DFT results

| Formula | Space group | Case | Theory | Remark | Result | observed |
|---|---|---|---|---|---|---|
| CaAsH | P21/m | - | r²SCAN | - | lowest zone-center optical phonon frequency (negative if imaginary) 77.33 cm^-1 | - |
| LiRuCl6 | R-3 | - | r²SCAN | not the ground state; doubtful | average electron effective mass 0.97 m0 | - |
| B19 TiAu | Pmma | +1.5% biaxial strain in the (001) plane, other dimensions held | r2SCAN+SOC | - | computed electronic band gap 0.00 eV | - |
| BaCa2La | P4/mmm | - | LDA | doubtful: it includes the strain energy of another functional's geometry | ΔEf 0.09 eV/atom | - |
| TiRhCuSn | F-43m | - | MACE-MPA-0 (machine-learned potential) | doubtful: the cell is unstable against strain in DFT | C11 155.5 GPa; C12 160.9 GPa; C44 72.66 GPa | - |
| Ga4BAs5 | R3m | -1% uniaxial strain along [11-20] | GGA-PBEsol | - | E(ε) − E(0) 0.731 meV atom⁻¹; uniaxial stress (+ tensile, − compressive) -1.160 GPa | - |
| gamma-InSe | R3m | - | rev-vdW-DF2 | - | lowest zone-center optical phonon frequency (negative if imaginary) 37.91 cm^-1 | - |
| ordered HfTa1.5Nb0.5C2 | C2 | - | PET-OMAD-S (machine-learned potential) | - | ΔEf -0.76 eV/atom | - |
| GaInMgO4 | R3m | (0001) plane strained biaxially by -2% | r²SCAN | - | out-of-plane strain ε⊥ for the (0001) orientation 1.907 % | - |
| B2In2P3Sb | R3m | - | GGA-PBEsol | - | lowest zone-center optical phonon frequency (negative if imaginary) 40.86 cm^-1 | - |
| AlBGaP3 | Imm2 | - | GGA-PBEsol | - | polycrystalline transverse sound velocity 4.422 km s⁻¹; Debye temperature from elastic constants 566.9 K; hole eff. mass (directional harmonic avg.) 0.280 m0 | - |
| BiHfZn | P4/nmm | - | r2SCAN+D3(BJ) | - | average volume per atom 21.8 Å3/atom | - |
| HfN2STi | I4mm | (001) plane strained biaxially by -1% | LC-ωPBE+SOC | - | average volume per atom 17.7 Å3/atom | - |
| InScZn | F-43m | - | HSE | - | computed electronic band gap 0.00 eV | - |
| Bi2Pb3Te6 | R-3m | - | rVV10 | - | bulk modulus B0 37 GPa | - |
| InLiPtTi | F-43m | - | GGA-PBEsol | - | average volume per atom 15.5 Å3/atom | - |
| CaO6Pb2Pt | Cmmm | - | GGA-PBEsol | - | G_Hill 47.89 GPa; VRH-averaged elastic modulus E 126.7 GPa; Poisson's ratio from the Hill-averaged bulk and shear moduli 0.323; longitudinal sound speed in the polycrystalline material 4.572 km s⁻¹; polycrystalline transverse sound velocity 2.339 km s⁻¹; Debye temperature from elastic constants 322.6 K | - |
| CaO4VZn | Imma | - | HSE | - | average volume per atom 12.3 Å3/atom | - |
| S2Sb | C2/m | - | PET-MAD-S 1.6+D3(BJ) (machine-learned potential) | - | ΔEf -0.33 eV/atom | - |
| V3CrMo | Cmcm | - | PET-OMat-S (machine-learned potential) | - | G_Hill 36.35 GPa; VRH-averaged elastic modulus E 102.9 GPa; highest Gamma-point phonon wavenumber of the calculated cell 289.2 cm^-1; mixing enthalpy with respect to I4/mmm V3Cr2 and I4/mmm V3Mo2 18.37 meV atom⁻¹; Poisson's ratio from the Hill-averaged bulk and shear moduli 0.415; longitudinal sound speed in the polycrystalline material 5.809 km s⁻¹ | - |
| Ge2HfNbTa2 | Cmcm | pressure: 2.5 GPa | HSE | - | average volume per atom 17.5 Å3/atom | - |
| As4BGaIn2 | P3m1 | - | HSE | - | lowest zone-center optical phonon frequency (negative if imaginary) 37.43 cm^-1 | - |
| Cu3Pt | Cmmm | in the PtPd3 lattice | HSE | - | computed electronic band gap 0.00 eV | unstrained Cu3Pt (disordered fcc (A1), Fm-3m): band gap 0 eV (metallic, no gap) |
| ordered In0.25Al0.75P0.25As0.75 | Pmm2 | - | r²SCAN | - | computed electronic band gap 1.61 eV | - |